transition-state theory on r²SCAN+rVV10 run on single W adatom at a densely packed step edge of Ir(100) (remark: this method missed its lab check on barriers; the adatom is metastable, as it's lower once it enters or rearranges the surface) finished: on-terrace surface-diffusion hopping rate per path at 25 °C = 8.9e-18 s⁻¹, on-terrace surface-diffusion hopping rate per path at 100 °C = 7.3e-12 s⁻¹, on-terrace surface-diffusion hopping rate per path at 250 °C = 4.1e-05 s⁻¹, on-terrace surface-diffusion hopping rate per path at 400 °C = 0.22 s⁻¹